formula	symmetry	theory	volumetric elastic modulus [GPa]	G_HSE06 [GPa]	Young's modulus calculated with HSE06 [GPa]
Ra4AcThMo2O12	P2/m	HSE06	129	52	137